Simulation summary

ZrSiGeO6 (space group P2) was studied in r²SCAN (remark: doubtful: it includes the strain energy of another functional's geometry), where its E_mix (ref. ZrSi2O6 and ZrGe2O6, both C222) equals 4.456 meV per atom.